First-principles data

With RPBE//rev-vdW-DF2, we obtain for the surface dissociation step H₂(ad) → 2 H(ad) on ruthenium(0001) with a pre-existing fluorine coverage of 11.8 atoms per nm² (supercell area of 1.02 nm²) (remark: it binds differently on the clean surface) a transition-state destabilization relative to the clean surface, both energies referenced to the gas (positive = less stable) of 1.24 eV. Calculations on the surface reaction HCOOH* → HCOO* + H* on the (211) face of iridium at an initial methylcyclopentadienyl (MeCp) coverage of 1.6 nm⁻² (supercell area of 1.82 nm²) with r2SCAN+rVV10//rev-vdW-DF2 (remark: the same calculation in rev-vdW-DF2 missed its lab check on clean surfaces' barriers; the clean surface's cell may differ in width) yield a transition-state destabilization relative to the clean surface, both energies referenced to the gas (positive = less stable) of -0.06 eV.